{"compound": "Er₃NiAl₃Ge₂", "space_group": "P6̄2m, hexagonal", "method": "r2SCAN", "remark": "metallic, and in good metals electrons carry most of the heat", "bulk over shear modulus": 1.44, "longitudinal sound speed [km/s]": 4.93, "transverse sound speed [km/s]": 2.96, "mean sound speed [km/s]": 3.28, "Debye temperature [K]": 368, "minimum lattice thermal conductivity [W/(m K)]": 0.86}
{"compound": "Ba2LaIr", "space_group": "R3m", "method": "r2SCAN", "colour CIELAB (L*)": 71, "colour CIELAB (a*)": -2, "colour CIELAB (b*)": 10, "colour CIELAB (C*)": 10}
{"compound": "LiBaLaS₃", "space_group": "Pnma, orthorhombic", "method": "r2SCAN with spin–orbit coupling", "valence spin splitting [meV]": 0.00, "valence spin splitting coefficient α [eV Å]": 0.00, "conduction spin splitting [meV]": 0.00, "conduction spin splitting coefficient α [eV Å]": 0.00}
{"compound": "Hf₄PdAu", "space_group": "P4/mmm, tetragonal", "method": "r2SCAN", "unscreened plasma energy of free electrons [eV]": 3.82, "least unscreened plasma energy over polarisations [eV]": 2.93, "lowest plasmon [eV]": 13.29, "sunlight absorbed by an opaque piece [%]": 43, "daylight through a 10 nm film [%]": 21, "width of hyperbolic range [eV]": 0.00}